Crystal  Space group  System  Theory  Remark  γ_surf [J m⁻²]
InIrO4(001)  P2_1/c  10.5 Å slab  DFT-PBEsol  -  1.44
scandium monoxide (ScO)  R-3m  (11-20) surface plane, 8.2 Å slab  MACE-MPA-0+D3(BJ) (machine-learned potential)  -  1.11
AuC2K(110)  P4/mmm  12.0 Å slab  DFT-r2SCAN  -  0.18
Al2CuSe4(101)  I-42m  19.1 Å slab  r²SCAN+SOC  doubtful: it includes the strain energy of another functional's geometry  0.63
AlSb2Sr6(10-10)  P-62m  7.5 Å slab  DFT-PBEsol  -  0.47
NbRu6Ti5(001)  Immm  6.5 Å slab  DFT-r2SCAN  -  2.74
FH5Rb2Si(100)  I4mm  5.7 Å slab  DFT-PBEsol  -  0.19
Ag2GaS3  Cc  (010) surface, 12.0 Å film  r²SCAN-L  doubtful: it includes the strain energy of another functional's geometry  0.45
Ir2Si(001)  Pnma  15.3 Å slab  DFT-HSE06  doubtful: it includes the strain energy of another functional's geometry  2.33
Au3CaZn3(0001)  P6_3/m  4.2 Å slab  DFT-PBEsol  -  0.94
SnV(001)  I4/mmm  14.8 Å slab  BEEF-vdW  doubtful: it includes the strain energy of another functional's geometry  0.56
Ag4CuLa5(110)  P4/mmm  10.4 Å slab  DFT-r2SCAN  -  0.80